[DFT (r2SCAN)] TiSb₄ (Cmmm, No. 65): average volume per atom = 26.7 Å^3/atom
[DFT-PBEsol] orthorhombic silver aluminate, ruthenium-on-silver substitution, 1-in-8 replacement: substitution energy E_sub = 3.12 eV